{"compound": "AlAg", "space_group": "P4/nmm", "method": "DFT-PBE", "near-Fermi-level density of states (DOS, window half-width ≈ 0.4 eV) [states/eV per atom]": 0.248}